Simulation summary

compound; symmetry; functional; max. Γ phonon freq. (computed cell) [cm^-1]
AgAsGa2Te2; No. 119; PET-OMat-S (machine-learned potential); 232.8